Simulation summary

Calculations on MnCo in #187 with SevenNet-0 (machine-learned potential) yield a volume of 10.4 Å³ per atom.
With r²SCAN+D3(BJ)-ATM, we obtain for Sr2ZrTiO6 in I4/m a volume of 12.8 Å³ per atom.